First-principles data

alpha-Al2O3 in R-3c, interstitial H next to interstitial H, charge +1, spin 1/2, about C1 symmetry, nucleus: H with 1 H at 1.14 Å, part of the defect and with the most spin / PBEsol on HSE06 geometries (remark: this charge is never the stable one) / A_iso(¹H): 1046 MHz / electron–nuclear dipolar coupling A_dip of ¹H (A∥ = A_iso + 2A_dip): 9.60 MHz / Voronoi spin population of the atom: 0.432 electrons
m-ZrO2, hydrogen interstitial defect next to a hydrogen interstitial defect, charge +1, spin 1/2, about C1 symmetry, nucleus: H with 1 O at 0.98 Å and 1 Zr at 2.39 Å, part of the defect, 3.12 Å from the atom with the most spin / r2SCAN on HSE06 geometries (remark: this charge is never the stable one) / A_iso(¹H): 0.86 MHz / electron–nuclear dipolar coupling A_dip of ¹H (A∥ = A_iso + 2A_dip): 1.15 MHz / Voronoi spin population of the atom: 0.004 electrons